Calculated properties

With BEEF-vdW on rev-vdW-DF2 geometries, we obtain for an ordered monolayer of the thiol C8H18S (R-SH → RS* + H*, R = octyl, H* on a surface anion) on pristine (1-102) face of the α polymorph of Al2O3 (remark: this kind of calculation missed its lab check) an energetically most favourable coverage on a per-molecule basis, of 2.74 and 4.11 of 2.74 molecules/nm².
Calculations on an ordered monolayer of the alkyne C8H6 (Ge-H* + R-C≡CH → Ge-CH=CHR*, R = phenyl) on Ge(111):H (1 H per topmost Ge) with r2SCAN+rVV10 on rev-vdW-DF2 geometries (remark: this kind of calculation missed its lab check) yield an energetically most favourable coverage on a per-molecule basis, of 3.61 and 4.81 of 3.61 molecules/nm².
Calculations on an ordered monolayer of the phosphonic acid C10H6F17O3P (R-PO(OH)2 → RPO3H* + ½ H2, R = 1H,1H,2H,2H-perfluorodecyl) on clean RuAl(110) with rev-vdW-DF2 (remark: this kind of calculation missed its lab check; r2SCAN+rVV10's magnetism here may be an artefact) yield a surface density that minimises the energy per adsorbed molecule (2.28, 2.66 and 3.19 compared) of 3.19 molecules/nm².
Calculations on an ordered monolayer of the thiol C11H25NS (R-SH → RS* + H*, R = 11-aminoundecyl, H* on a surface anion) on clean rutile SnO2(110) slab with rev-vdW-DF2 (remark: this kind of calculation missed its lab check; sensitive to the slab's thickness) yield a surface density that minimises the energy per adsorbed molecule (2.33, 3.11 and 4.66 compared) of 2.33 molecules/nm².
Calculations on an ordered monolayer of the alkyne C20H38 (R-C≡CH → RCC* + ½ H2, R = octadecyl) on bare Ni(111) with BEEF-vdW on rev-vdW-DF2 geometries (remark: this kind of calculation missed its lab check) yield a surface density that minimises the energy per adsorbed molecule (3.85, 4.81 and 5.5 compared) of 3.85 molecules/nm².
With r2SCAN+rVV10 on rev-vdW-DF2 geometries, we obtain for an ordered monolayer of the amine C12H27N (R-NH2 → RNH2*, R = dodecyl) on pristine (111) facet of Ir (remark: this kind of calculation missed its lab check) a surface density that minimises the energy per adsorbed molecule (3.93, 4.49 and 5.24 compared) of 3.93 molecules/nm².
With rev-vdW-DF2, we obtain for an ordered monolayer of the amine C18H39N (R-NH2 → RNH2*, R = octadecyl) on bare β-Ga2O3(010) (remark: this kind of calculation missed its lab check; at one density or more, includes a rearrangement of the surface) a surface density that minimises the energy per adsorbed molecule (1.46, 2.91 and 4.37 compared) of 1.46 molecules/nm².
With r2SCAN+rVV10 on rev-vdW-DF2 geometries, we obtain for an ordered monolayer of the sulfonic acid C4H10O3S (R-SO3H → RSO3* + ½ H2, R = butyl) on clean NiAl(110) (remark: this kind of calculation missed its lab check) an energetically most favourable coverage on a per-molecule basis, of 3.46 and 4.33 of 3.46 molecules/nm².
With rev-vdW-DF2, we obtain for an ordered monolayer of the phosphonic acid C12H27O3P (R-PO(OH)2 → RPO3H* + H*, R = dodecyl, H* on a surface anion) on uncovered (10-10) surface of hexagonal wurtzite-type ZnO (remark: this kind of calculation missed its lab check; at one density or more, a proton has passed between the heads, so the equation gives their average form) a surface density that minimises the energy per adsorbed molecule (2.39, 2.98 and 3.98 compared) of 2.98 molecules/nm².
With optB88-vdW on rev-vdW-DF2 geometries, we obtain for an ordered monolayer of the carboxylic acid C7H5F9O2 (R-COOH → RCOO* + H*, R = 1H,1H,2H,2H-perfluorohexyl, H* on a surface anion) on clean GaN(10-10) (remark: this kind of calculation missed its lab check) a surface density that minimises the energy per adsorbed molecule (2.03, 2.43 and 3.04 compared) of 2.03 molecules/nm².
Calculations on an ordered monolayer of the phosphonic acid C8H19O3P (R-PO(OH)2 → RPO3H* + ½ H2, R = octyl) on pristine (0001) facet of Re with optB88-vdW on rev-vdW-DF2 geometries (remark: this kind of calculation missed its lab check) yield a surface density that minimises the energy per adsorbed molecule (3.81, 4.36 and 5.08 compared) of 5.08 molecules/nm².
Calculations on an ordered monolayer of the carboxylic acid C7H6O2 (R-COOH → RCOO* + H*, R = phenyl, H* on a surface anion) on clean rutile GeO2(110) slab with BEEF-vdW on rev-vdW-DF2 geometries (remark: this kind of calculation missed its lab check; sensitive to the slab's thickness) yield a surface density that minimises the energy per adsorbed molecule (2.8, 3.74 and 4.2 compared) of 2.80 molecules/nm².
With rev-vdW-DF2, we obtain for an ordered monolayer of the alcohol C12H26O (R-OH → RO* + H*, R = dodecyl, H* on a surface anion) on bare MgO(100) (remark: this kind of calculation missed its lab check; at one density or more, protons moved, so the layer isn't quite the equation's product) a surface density that minimises the energy per adsorbed molecule (3.25, 3.79 and 4.55 compared) of 4.55 molecules/nm².